Ca2Y2Fe3O9 in P1, triclinic / r2SCAN meta-GGA / net magnetic moment 0.00 μB/atom
La2NiWO6 in P-1, triclinic / r²SCAN+U / net magnetic moment 0.00 μB/atom
ordered Cs0.75Li0.25Sn in Cmcm, orthorhombic / r2SCAN meta-GGA / net magnetic moment 0.00 μB/atom
TbPdAuGe in Pna2_1, orthorhombic / DFT (PBE) (remark: 4f moments left out) / net magnetic moment 0.00 μB/atom